isolated slab with 8 metal-atom layers built from bulk P21/c HfO2 in the (011) orientation, with 2 × (O replaced by 2 F) on each face per 37 Å² cell
functional: r²SCAN+rVV10
remark: not checked against measurements
diagonal component of the surface stress tensor along the 5.09 Å cell edge (tension positive): -1.12 N/m
surface stress in the in-plane direction orthogonal to the 5.09 Å edge of the surface cell (positive values tensile): 0.39 N/m
magnitude of the surface shear stress along the 5.09 Å cell edge: 0.84 N/m